Relaxed structures from a DFT study of an O vacancy near the interface of SiO2 on the polar faces of 4H-SiC

They can include metastable forms and reference structures, such as a clean host or a free molecule. Learned potentials proposed many of the starting structures, and made any amorphous part.

A reaction's end (C91FH9O62Si120), relaxed in r2SCAN:
283
Lattice="11.0972 0 0 -0.4268 11.089 0 -0.8096 0.6209 25.9901" pbc="T T T"
C 4.051 4.636 0.505
C 3.167 7.627 0.629
C 7.955 1.039 0.732
C 4.918 1.639 0.652
C 0.964 5.302 0.725
C 6.149 6.862 0.697
C 8.263 9.029 0.689
C 10.843 0.111 0.763
C 1.878 2.382 0.758
C 10.006 3.053 0.785
C 7.026 3.889 0.772
C 9.174 6.066 0.82
C 0.175 8.289 0.799
C 5.297 9.818 0.78
C 2.31 10.559 0.755
Si 3.615 2.901 1.237
Si 2.747 5.855 1.169
Si 6.588 2.175 1.341
Si 5.73 5.129 1.289
Si 7.845 7.322 1.347
Si 4.873 8.086 1.331
Si 1.889 8.818 1.34
Si 7.027 10.321 1.269
Si 1.452 0.661 1.375
Si 0.599 3.58 1.381
Si 8.73 4.317 1.391
Si -0.233 6.585 1.433
Si 9.973 9.498 1.37
Si 4.026 11.043 1.359
Si 9.626 1.365 1.493
C 2.747 5.843 3.124
C 6.591 2.15 3.23
C 3.615 2.899 3.163
C 5.725 5.11 3.191
C 7.871 7.319 3.23
C 4.876 8.072 3.215
C 1.901 8.805 3.229
C 7.031 10.311 3.189
C 4.031 11.036 3.239
C 1.465 0.668 3.256
C 9.599 1.387 3.328
C 0.615 3.609 3.26
C 8.731 4.355 3.262
C -0.224 6.571 3.287
C 9.995 9.52 3.253
Si 5.307 3.386 3.839
Si 2.337 4.126 3.82
Si 4.446 6.34 3.82
Si 1.494 7.072 3.849
Si 6.589 8.571 3.834
Si 6.168 0.428 3.857
Si 3.181 1.178 3.854
Si 0.208 1.895 3.917
Si 8.295 2.631 3.887
Si 10.442 4.843 3.889
Si 7.435 5.594 3.851
Si 9.578 7.803 3.885
Si 3.604 9.306 3.862
Si 0.615 10.025 3.875
Si 8.723 10.75 3.895
C 5.313 3.38 5.741
C 2.343 4.125 5.733
C 7.442 5.595 5.743
C 4.454 6.342 5.726
C 1.494 7.073 5.746
C 6.591 8.565 5.734
C 6.17 0.417 5.751
C 3.184 1.173 5.758
C 0.201 1.896 5.792
C 8.297 2.63 5.768
C 10.443 4.849 5.768
C 9.585 7.806 5.767
C 3.608 9.303 5.758
C 0.622 10.029 5.771
C 8.725 10.754 5.776
Si 1.483 0.668 6.402
Si 9.58 1.395 6.385
Si 6.586 2.138 6.377
Si 3.614 2.893 6.386
Si 0.64 3.628 6.381
Si 8.728 4.36 6.371
Si 5.73 5.11 6.36
Si 2.764 5.844 6.381
Si -0.215 6.578 6.37
Si 7.865 7.326 6.361
Si 4.886 8.066 6.37
Si 1.909 8.798 6.388
Si 10.012 9.531 6.396
Si 7.016 10.277 6.394
Si 4.038 11.026 6.389
C 8.734 4.357 8.249
C 5.73 5.112 8.245
C -0.207 6.582 8.247
C 7.866 7.331 8.237
C 1.484 0.671 8.293
C 9.581 1.392 8.258
C 6.584 2.129 8.261
C 3.617 2.888 8.286
C 0.648 3.629 8.26
C 2.764 5.843 8.28
C 4.891 8.065 8.266
C 1.913 8.799 8.28
C 10.018 9.536 8.279
C 7.019 10.28 8.286
C 4.039 11.023 8.287
Si 6.997 3.86 8.841
Si 9.168 6.113 8.828
Si 7.878 0.92 8.915
Si 4.886 1.654 8.941
Si 1.915 2.403 8.926
Si 10.043 3.107 8.853
Si 4.039 4.61 8.922
Si 1.059 5.347 8.912
Si 6.169 6.831 8.891
Si 3.194 7.567 8.92
Si 0.204 8.302 8.902
Si 8.304 9.045 8.899
Si 5.312 9.785 8.923
Si 2.337 10.525 8.919
Si -0.659 11.267 8.909
C 10.057 3.095 10.715
C 6.991 3.852 10.694
C 9.172 6.117 10.676
C 7.882 0.924 10.826
C 1.914 2.412 10.833
C 4.046 4.612 10.831
C 1.062 5.344 10.822
C 6.173 6.829 10.79
C 3.201 7.57 10.827
C 0.205 8.296 10.794
C 8.31 9.04 10.79
C 5.316 9.784 10.829
C 2.336 10.527 10.81
C -0.661 11.275 10.801
C 4.885 1.654 10.873
Si 8.739 4.355 11.111
Si 1.479 0.678 11.415
Si 5.778 5.094 11.405
Si -0.247 6.56 11.4
Si 7.893 7.296 11.388
Si 1.907 8.802 11.428
Si 10.025 9.542 11.399
Si 7.036 10.272 11.428
Si 9.591 1.424 11.456
Si 6.61 2.17 11.455
Si 3.606 2.906 11.509
Si 0.61 3.624 11.46
Si 2.774 5.847 11.465
Si 4.909 8.059 11.472
Si 4.03 11.002 11.488
C 8.746 4.338 12.837
C 1.485 0.682 13.272
C 5.823 5.081 13.293
C -0.27 6.531 13.3
C 7.916 7.265 13.281
C 1.893 8.803 13.305
C 10.033 9.555 13.268
C 7.047 10.263 13.303
C 9.588 1.447 13.435
C 6.623 2.183 13.392
C 0.57 3.628 13.412
C 2.794 5.865 13.374
C 4.931 8.054 13.418
C 4.036 10.99 13.423
C 3.586 2.931 13.473
Si 7.645 5.438 13.813
Si 9.612 7.81 13.845
Si 6.212 0.414 13.928
Si 8.363 2.876 13.888
Si 10.204 4.793 13.861
Si 1.431 7.079 13.906
Si 0.631 10.051 13.896
Si 8.743 10.764 13.937
Si 3.167 1.161 13.974
Si 0.226 1.878 13.993
Si 5.347 3.417 13.992
Si 4.565 6.3 13.955
Si 6.681 8.517 13.96
Si 3.573 9.221 14.046
Si 2.245 4.206 14.056
C 8.729 4.404 15.164
H 1.261 7.164 15.35
O 9.563 7.927 15.474
O 0.682 10.233 15.541
O 5.866 11.448 15.537
O 2.939 1.078 15.606
O 5.469 3.632 15.634
O 4.802 6.166 15.59
O 7.015 8.53 15.591
O 8.749 10.49 15.569
O 0.402 1.677 15.656
O 1.961 4.519 15.668
O 3.361 8.958 15.666
Si 8.509 8.977 16.142
Si 1.512 0.578 16.228
H 8.714 4.448 16.251
Si 5.141 4.912 16.584
H 10.164 1.79 16.986
Si 6.274 0.419 17.118
Si 2.335 5.189 17.108
O 2.417 6.805 17.109
Si 3.097 8.284 17.134
O 3.806 4.636 17.451
F 4.303 11.38 17.501
O 7.053 1.753 17.57
O 8.821 8.876 17.7
O 1.606 0.46 17.829
O 9.709 1.482 17.78
H 4.742 2.485 17.797
O 6.192 5.233 17.768
O 4.562 8.193 17.815
O 6.436 10.176 17.802
O 2.099 9.155 18.062
O 1.416 4.632 18.321
Si 8.396 2.126 18.426
O 8.556 3.737 18.596
Si 5.685 8.996 18.643
O 8.979 6.416 18.7
Si 8.454 7.931 18.949
Si 1.502 10.382 18.935
O 6.836 7.96 19.095
Si 4.455 2.548 19.205
O 2.848 2.623 19.406
Si 5.785 5.245 19.389
Si 8.618 5.065 19.532
Si 1.764 3.771 19.668
H 4.848 6.308 19.731
O 0.112 10.068 19.695
O 8.143 1.402 19.838
O 5.17 3.831 19.862
O 4.99 9.675 19.918
O 5.048 1.258 19.987
O 2.576 10.741 20.107
O 0.405 3.063 20.185
O 7.179 5.348 20.205
O 9.124 8.564 20.264
Si 4.14 10.904 20.52
O 9.689 4.87 20.716
Si -0.979 9.705 20.83
O 2.337 4.727 20.87
Si 8.674 1.156 21.329
Si -0.584 3.63 21.343
O 9.244 10.969 21.337
O 9.51 2.465 21.786
O 1.01 6.742 21.778
O -0.23 9.069 22.117
O 4.517 10.868 22.095
Si 1.599 5.29 22.196
O 7.369 0.974 22.278
O 0.364 4.252 22.524
Si 0.169 7.675 22.793
Si 5.611 11.566 23.068
O 9.938 6.831 23.225
O 2.505 5.536 23.516
O 5.226 1.58 23.894
O 8.827 4.463 24.098
O 1.122 7.931 24.082
O 4.063 3.702 24.215
O 9.792 2.047 24.334
O 5.064 5.984 24.311
O 3.93 8.181 24.266
O 6.678 8.226 24.281
O 2.393 10.121 24.333
O 8.672 10.405 24.327
O 6.102 10.599 24.254
O -0.013 11.217 24.339
O 2.604 1.583 24.368
Si 9.578 5.883 24.477
Si 3.655 5.182 24.606
Si 4.049 2.214 24.764
Si 5.314 7.506 24.819
Si 2.44 8.566 24.773
Si 7.289 9.672 24.82
Si 1.489 11.314 24.902
Si 9.624 11.63 24.89
Si 8.803 3.126 25.047
O 7.462 2.124 25.323
O -0.102 5.664 25.285
O 8.535 6.758 25.363
H 0.988 3.016 25.653
H 6.251 4.5 25.667
H -0.651 8.861 25.694
H 4.458 10.451 25.678

A reaction's end (C91FH9O62Si120), relaxed in HSE06:
283
Lattice="11.0972 0 0 -0.4268 11.089 0 -0.8096 0.6209 25.9901" pbc="T T T"
C 4.058 4.649 0.515
C 3.164 7.637 0.64
C 4.934 1.647 0.67
C 0.97 5.312 0.742
C 6.152 6.879 0.722
C 8.267 9.052 0.713
C 10.849 0.131 0.785
C 7.961 1.062 0.755
C 1.885 2.396 0.78
C 10.012 3.065 0.812
C 7.03 3.905 0.799
C 9.186 6.084 0.81
C 0.179 8.306 0.821
C 5.303 9.833 0.795
C 2.317 10.575 0.777
Si 3.626 2.913 1.248
Si 2.75 5.865 1.186
Si 5.732 5.145 1.309
Si 4.871 8.101 1.345
Si 7.03 10.343 1.29
Si 1.458 0.676 1.399
Si 6.594 2.191 1.373
Si 0.605 3.593 1.406
Si 8.736 4.337 1.403
Si -0.227 6.599 1.449
Si 7.852 7.339 1.356
Si 1.892 8.833 1.358
Si 9.977 9.517 1.391
Si 4.032 11.058 1.38
Si 9.631 1.38 1.52
C 2.746 5.859 3.139
C 3.616 2.915 3.177
C 5.721 5.128 3.21
C 7.871 7.336 3.242
C 4.871 8.09 3.23
C 1.9 8.822 3.246
C 7.027 10.33 3.207
C 1.463 0.684 3.278
C 6.589 2.169 3.256
C 0.614 3.625 3.282
C 8.73 4.376 3.276
C -0.226 6.588 3.303
C 9.993 9.539 3.273
C 4.029 11.052 3.258
C 9.597 1.405 3.353
Si 2.336 4.143 3.835
Si 4.442 6.359 3.835
Si 6.585 8.589 3.845
Si 6.164 0.446 3.876
Si 3.179 1.196 3.87
Si 0.205 1.912 3.937
Si 8.292 2.651 3.904
Si 5.303 3.405 3.857
Si 10.439 4.861 3.905
Si 7.431 5.613 3.864
Si 1.492 7.089 3.863
Si 9.575 7.821 3.899
Si 3.6 9.324 3.878
Si 0.612 10.042 3.893
Si 8.719 10.767 3.913
C 2.335 4.144 5.746
C 4.444 6.363 5.739
C 6.58 8.585 5.745
C 6.16 0.436 5.768
C 3.175 1.192 5.773
C 0.192 1.915 5.81
C 8.287 2.651 5.784
C 5.303 3.4 5.757
C 10.434 4.868 5.782
C 7.432 5.616 5.756
C 1.485 7.092 5.758
C 9.575 7.826 5.781
C 3.598 9.323 5.772
C 0.611 10.048 5.787
C 8.713 10.773 5.793
Si 1.473 0.687 6.415
Si 9.568 1.414 6.397
Si 6.575 2.157 6.389
Si 3.603 2.912 6.399
Si 0.631 3.648 6.391
Si 8.717 4.381 6.383
Si 5.719 5.131 6.37
Si 2.753 5.863 6.393
Si -0.226 6.598 6.38
Si 7.854 7.348 6.371
Si 4.875 8.087 6.381
Si 1.898 8.817 6.4
Si 9.999 9.55 6.41
Si 7.004 10.297 6.407
Si 4.027 11.046 6.403
C 7.848 7.357 8.247
C 1.467 0.692 8.305
C 9.563 1.413 8.269
C 6.567 2.148 8.272
C 3.602 2.907 8.298
C 0.633 3.651 8.269
C 8.717 4.38 8.26
C 5.713 5.134 8.254
C 2.747 5.864 8.29
C -0.225 6.604 8.255
C 4.874 8.088 8.277
C 1.894 8.82 8.291
C 9.996 9.558 8.294
C 6.999 10.303 8.299
C 4.022 11.043 8.3
Si 6.977 3.88 8.846
Si 9.148 6.139 8.833
Si 7.859 0.94 8.929
Si 1.897 2.424 8.936
Si 10.027 3.129 8.858
Si 4.02 4.63 8.929
Si 1.04 5.37 8.92
Si 6.15 6.854 8.898
Si 3.176 7.588 8.926
Si 0.183 8.323 8.908
Si 8.278 9.071 8.916
Si 5.294 9.808 8.937
Si 2.32 10.546 8.929
Si -0.678 11.29 8.917
Si 4.869 1.673 8.954
C 10.037 3.119 10.717
C 6.965 3.869 10.695
C 9.144 6.147 10.68
C 7.859 0.947 10.839
C 1.892 2.434 10.843
C 4.021 4.63 10.836
C 1.037 5.369 10.828
C 6.147 6.854 10.793
C 3.177 7.591 10.831
C 0.173 8.32 10.794
C 8.269 9.075 10.812
C 5.29 9.811 10.844
C 2.313 10.549 10.82
C -0.685 11.3 10.808
C 4.864 1.672 10.886
Si 8.714 4.38 11.098
Si 1.454 0.7 11.415
Si 5.755 5.116 11.396
Si -0.276 6.586 11.402
Si 7.861 7.325 11.397
Si 1.876 8.82 11.422
Si 9.99 9.567 11.396
Si 9.568 1.452 11.459
Si 6.589 2.188 11.47
Si 3.586 2.922 11.514
Si 0.587 3.65 11.464
Si 2.749 5.868 11.465
Si 4.885 8.085 11.474
Si 6.994 10.312 11.469
Si 4.007 11.022 11.505
C 8.72 4.364 12.821
C 1.45 0.702 13.279
C 5.799 5.105 13.272
C -0.306 6.557 13.3
C 7.876 7.297 13.291
C 1.849 8.816 13.292
C 9.985 9.582 13.259
C 9.559 1.48 13.429
C 6.602 2.205 13.4
C 0.548 3.657 13.417
C 2.77 5.883 13.371
C 4.902 8.082 13.411
C 6.985 10.321 13.37
C 3.996 11.002 13.444
C 3.565 2.938 13.487
Si 10.172 4.821 13.85
Si 7.62 5.463 13.796
Si 9.573 7.838 13.848
Si 8.336 2.911 13.885
Si 4.545 6.327 13.929
Si 1.398 7.091 13.905
Si 0.582 10.059 13.871
Si 8.706 10.804 13.939
Si 6.138 0.481 14.05
Si 3.13 1.164 13.964
Si 0.192 1.907 13.981
Si 5.338 3.445 13.977
Si 6.645 8.557 13.982
Si 3.525 9.221 14.039
Si 2.235 4.22 14.054
C 8.703 4.436 15.137
H 1.234 7.15 15.353
O 9.524 7.971 15.474
O 0.595 10.219 15.518
O 2.876 1.011 15.634
O 0.378 1.696 15.644
O 5.513 3.669 15.603
O 4.826 6.21 15.55
O 6.984 8.597 15.61
O 3.254 8.908 15.633
O 8.736 10.543 15.566
O 5.96 0.604 15.667
O 2.018 4.481 15.673
Si 8.485 9.036 16.137
Si 1.384 0.538 16.234
H 8.685 4.475 16.222
Si 5.228 4.974 16.525
H 3.272 11.451 16.557
H 10.414 1.875 17.111
Si 2.435 5.141 17.105
O 2.453 6.751 17.09
Si 3.049 8.265 17.127
Si 6.139 0.882 17.283
O 7.486 1.81 17.306
F 3.674 10.961 17.322
O 3.93 4.621 17.409
O 6.327 5.328 17.644
O 8.782 8.976 17.697
O 4.523 8.256 17.768
O 1.113 11.469 17.819
O 6.101 10.496 17.934
O 10.046 1.58 17.951
O 1.984 9.041 18.074
O 1.574 4.548 18.332
Si 8.627 2.186 18.375
O 8.754 3.81 18.456
Si 5.585 9.116 18.625
O 9.002 6.508 18.694
Si 4.779 2.169 18.918
Si 8.398 8 18.923
Si 1.45 10.302 18.94
O 6.785 8.086 18.982
O 3.183 2.589 19.113
Si 5.98 5.03 19.246
O 5.635 3.463 19.359
Si 8.789 5.084 19.452
Si 2.049 3.635 19.606
O 0.057 10.021 19.691
O 8.211 1.497 19.779
H 4.917 5.892 19.754
O 4.859 9.498 20.009
O 5.055 1.09 20.092
O 7.325 5.239 20.129
O 2.517 10.668 20.124
O 0.704 2.913 20.171
O 9.025 8.591 20.274
O 9.935 4.799 20.547
Si 4.077 10.766 20.606
O 2.553 4.609 20.844
Si 10.079 9.671 20.838
Si -0.38 3.542 21.22
Si 8.71 1.181 21.274
O 9.23 10.955 21.336
O 9.651 2.439 21.695
O 1.109 6.667 21.733
Si 1.741 5.217 22.123
O -0.235 8.97 22.072
O 7.377 1.005 22.207
O 4.52 10.78 22.167
O 0.513 4.178 22.432
Si 0.237 7.59 22.741
Si 5.642 11.571 23.04
O 10.018 6.742 23.203
O 2.586 5.494 23.478
O 5.247 1.583 23.863
O 1.179 7.891 24.03
O 8.832 4.469 24.139
O 6.173 10.651 24.248
O 9.749 2.045 24.338
O 4.145 3.709 24.263
O 5.092 6.009 24.338
O 3.945 8.204 24.294
O 6.687 8.255 24.32
O 2.645 1.588 24.39
O 2.366 10.119 24.352
O 8.717 10.392 24.368
O 0.002 11.276 24.358
Si 9.61 5.875 24.494
Si 3.696 5.185 24.615
Si 4.096 2.211 24.775
Si 5.323 7.53 24.846
Si 2.442 8.566 24.776
Si 7.313 9.695 24.843
Si 1.502 11.335 24.924
Si 9.633 11.647 24.912
Si 8.795 3.132 25.078
O -0.085 5.666 25.323
O 7.448 2.153 25.371
O 8.583 6.782 25.37
H 0.992 3.026 25.676
H 6.249 4.511 25.695
H -0.651 8.881 25.716
H 4.467 10.467 25.692

A reaction's end (C91FH9O62Si120), relaxed in HSE06:
283
Lattice="11.0972 0 0 -0.4268 11.089 0 -0.8096 0.6209 25.9901" pbc="T T T"
C 4.048 4.636 0.517
C 3.163 7.628 0.645
C 7.957 1.047 0.745
C 4.921 1.639 0.666
C 0.961 5.303 0.736
C 6.145 6.863 0.714
C 8.259 9.035 0.705
C 10.842 0.114 0.785
C 1.878 2.383 0.777
C 10.006 3.056 0.81
C 7.025 3.892 0.789
C 9.173 6.069 0.826
C 0.173 8.291 0.818
C 5.298 9.821 0.795
C 2.31 10.562 0.775
Si 2.744 5.855 1.184
Si 3.617 2.901 1.25
Si 5.727 5.13 1.303
Si 4.87 8.089 1.345
Si 7.027 10.329 1.286
Si 1.452 0.663 1.395
Si 6.589 2.177 1.361
Si 0.6 3.582 1.401
Si 8.728 4.321 1.408
Si 7.843 7.324 1.358
Si 1.887 8.82 1.358
Si 9.97 9.5 1.387
Si 4.026 11.046 1.375
Si 9.626 1.367 1.514
Si -0.234 6.586 1.45
C 2.746 5.844 3.134
C 6.59 2.152 3.245
C 3.616 2.9 3.174
C 5.723 5.112 3.202
C 7.87 7.321 3.24
C 4.874 8.074 3.226
C 1.901 8.806 3.242
C 7.03 10.314 3.201
C 1.465 0.669 3.272
C 9.598 1.389 3.346
C 0.616 3.61 3.276
C 8.73 4.357 3.276
C -0.225 6.572 3.301
C 9.994 9.521 3.267
C 4.031 11.037 3.251
Si 5.306 3.388 3.849
Si 2.338 4.127 3.83
Si 4.444 6.342 3.829
Si 6.588 8.573 3.842
Si 6.167 0.43 3.868
Si 3.182 1.18 3.865
Si 0.208 1.896 3.93
Si 8.294 2.633 3.899
Si 10.441 4.844 3.9
Si 7.433 5.596 3.859
Si 1.494 7.072 3.858
Si 9.577 7.804 3.894
Si 3.603 9.308 3.872
Si 0.615 10.026 3.886
Si 8.722 10.75 3.906
C 5.313 3.38 5.747
C 2.344 4.126 5.739
C 7.441 5.595 5.748
C 4.454 6.343 5.731
C 6.59 8.565 5.739
C 6.17 0.417 5.758
C 3.185 1.173 5.765
C 0.202 1.896 5.801
C 8.296 2.631 5.776
C 10.443 4.848 5.775
C 1.495 7.073 5.751
C 9.585 7.806 5.774
C 3.608 9.304 5.764
C 0.622 10.029 5.778
C 8.724 10.753 5.784
Si 1.483 0.668 6.406
Si 9.579 1.394 6.388
Si 6.585 2.137 6.38
Si 3.614 2.893 6.39
Si 0.642 3.628 6.383
Si 8.727 4.36 6.374
Si 5.729 5.111 6.362
Si 2.764 5.844 6.385
Si -0.214 6.578 6.372
Si 7.864 7.326 6.362
Si 4.886 8.066 6.372
Si 1.909 8.798 6.392
Si 10.012 9.53 6.399
Si 7.015 10.277 6.398
Si 4.038 11.026 6.393
C 8.735 4.356 8.249
C 5.73 5.112 8.243
C -0.206 6.582 8.245
C 7.866 7.331 8.235
C 1.485 0.67 8.294
C 9.581 1.39 8.257
C 6.584 2.127 8.261
C 3.618 2.886 8.287
C 0.65 3.628 8.259
C 2.765 5.842 8.281
C 4.891 8.064 8.266
C 1.913 8.798 8.28
C 10.018 9.535 8.28
C 7.018 10.279 8.287
C 4.039 11.022 8.288
Si 10.045 3.105 8.847
Si 6.995 3.859 8.835
Si 9.169 6.113 8.821
Si 7.878 0.919 8.913
Si 4.886 1.653 8.941
Si 1.915 2.402 8.925
Si 4.039 4.609 8.919
Si 1.06 5.346 8.91
Si 6.169 6.83 8.888
Si 3.195 7.566 8.917
Si 0.205 8.3 8.899
Si 8.305 9.043 8.895
Si 5.312 9.783 8.921
Si 2.338 10.523 8.917
Si -0.659 11.266 8.906
C 10.059 3.091 10.706
C 6.989 3.85 10.684
C 9.174 6.116 10.665
C 7.883 0.923 10.819
C 1.916 2.41 10.828
C 4.047 4.61 10.825
C 1.063 5.34 10.815
C 6.174 6.828 10.783
C 3.202 7.567 10.821
C 0.206 8.293 10.787
C 8.31 9.038 10.782
C 5.316 9.782 10.824
C 2.337 10.525 10.805
C -0.66 11.273 10.794
C 4.885 1.652 10.869
Si 8.741 4.352 11.088
Si 1.48 0.676 11.404
Si 9.592 1.422 11.448
Si 6.611 2.168 11.446
Si 5.779 5.092 11.395
Si -0.246 6.557 11.389
Si 7.894 7.293 11.376
Si 1.908 8.799 11.418
Si 10.025 9.539 11.387
Si 7.037 10.27 11.417
Si 3.607 2.904 11.503
Si 0.611 3.621 11.451
Si 2.775 5.844 11.455
Si 4.91 8.057 11.464
Si 4.031 11 11.482
C 8.748 4.334 12.811
C 1.485 0.68 13.259
C 5.827 5.078 13.279
C -0.269 6.525 13.284
C 7.918 7.258 13.264
C 1.895 8.799 13.292
C 10.034 9.551 13.253
C 7.048 10.258 13.289
C 9.587 1.443 13.422
C 6.626 2.182 13.377
C 0.569 3.625 13.399
C 2.797 5.862 13.36
C 4.933 8.05 13.406
C 4.037 10.987 13.415
C 3.586 2.93 13.464
Si 10.204 4.789 13.837
Si 7.649 5.432 13.789
Si 9.613 7.805 13.826
Si 6.216 0.413 13.913
Si 8.365 2.876 13.864
Si 4.568 6.295 13.94
Si 1.432 7.074 13.889
Si 6.685 8.512 13.94
Si 0.632 10.048 13.879
Si 8.744 10.757 13.921
Si 3.166 1.157 13.962
Si 0.226 1.874 13.98
Si 5.35 3.416 13.978
Si 2.243 4.206 14.042
Si 3.574 9.216 14.034
C 8.731 4.4 15.129
H 1.264 7.157 15.334
O 9.566 7.918 15.453
O 0.681 10.23 15.521
O 8.751 10.475 15.549
O 5.886 11.458 15.519
O 2.932 1.073 15.589
O 0.399 1.669 15.64
O 5.474 3.631 15.617
O 1.95 4.527 15.649
O 4.806 6.156 15.572
O 7.021 8.52 15.565
O 3.361 8.953 15.653
Si 8.51 8.964 16.118
Si 1.508 0.57 16.209
H 8.719 4.444 16.215
Si 5.136 4.905 16.567
H 10.176 1.804 16.988
Si 6.293 0.425 17.099
Si 2.331 5.194 17.087
O 2.422 6.806 17.087
Si 3.094 8.286 17.122
O 3.796 4.627 17.421
F 4.326 11.421 17.484
O 7.081 1.745 17.561
O 8.812 8.853 17.675
O 1.603 0.443 17.809
O 9.731 1.503 17.787
H 4.77 2.506 17.813
O 6.173 5.224 17.762
O 4.552 8.209 17.817
O 6.432 10.172 17.777
O 2.09 9.145 18.051
O 1.417 4.652 18.307
Si 8.41 2.132 18.425
O 8.55 3.743 18.587
Si 5.683 9.008 18.634
O 8.971 6.413 18.711
Si 8.447 7.93 18.938
Si 1.502 10.375 18.923
O 6.831 7.972 19.089
Si 4.443 2.567 19.213
O 2.835 2.639 19.386
Si 5.767 5.253 19.38
Si 8.603 5.061 19.534
Si 1.758 3.79 19.653
H 4.843 6.33 19.712
O 0.122 10.067 19.7
O 8.159 1.415 19.839
O 5.133 3.857 19.877
O 5.003 9.702 19.905
O 5.023 1.281 20.005
O 2.582 10.734 20.088
O 0.398 3.088 20.165
O 7.161 5.345 20.194
O 9.125 8.571 20.24
Si 4.139 10.915 20.516
O 9.657 4.851 20.727
Si -0.977 9.698 20.823
O 2.331 4.737 20.859
Si 8.683 1.15 21.327
Si -0.585 3.626 21.337
O 9.241 10.956 21.329
O 9.538 2.442 21.791
O 1.013 6.736 21.794
O -0.242 9.049 22.11
O 4.523 10.871 22.089
Si 1.603 5.283 22.195
O 7.372 0.974 22.27
O 0.369 4.246 22.511
Si 0.17 7.668 22.803
Si 5.615 11.569 23.062
O 9.947 6.823 23.249
O 2.508 5.511 23.517
O 5.226 1.577 23.894
O 8.827 4.464 24.132
O 1.127 7.935 24.085
O 4.082 3.702 24.239
O 6.11 10.605 24.248
O 5.055 5.993 24.328
O 3.925 8.188 24.288
O 6.672 8.233 24.309
O 2.611 1.584 24.389
O 9.777 2.047 24.359
O 2.383 10.124 24.355
O 8.675 10.407 24.357
O -0.014 11.234 24.364
Si 9.579 5.882 24.502
Si 3.656 5.179 24.617
Si 4.059 2.212 24.777
Si 5.306 7.512 24.838
Si 2.435 8.572 24.789
Si 7.286 9.679 24.837
Si 1.489 11.322 24.923
Si 9.622 11.635 24.915
Si 8.799 3.126 25.076
O -0.109 5.67 25.316
O 7.458 2.131 25.359
O 8.538 6.757 25.387
H 0.987 3.013 25.673
H 6.249 4.502 25.685
H -0.652 8.865 25.714
H 4.462 10.453 25.692
